First-principles data

* PbHfO3 (R-3): r2SCAN+rVV10 bulk elastic modulus 51 GPa [measured: PbHfO3 (orthorhombic perovskite, Pbam): bulk modulus 142 GPa]
* triclinic Ca16HfGe15O48 (P-1): r2SCANh net magnetic moment μ 0.00 μ_B/atom
* Gd2Tl3Sn3 (Pmmm): r²SCAN bulk elastic modulus 56 GPa
* monoclinic BaZn(SeO3)2 (P2_1/c), (010) face: G₀W₀@r2SCAN, with the vacuum from r2SCAN depth of the G0W0 quasiparticle conduction band edge below the vacuum level 1.54 eV, ionisation energy of the most stable surface (G₀W₀) 8.07 eV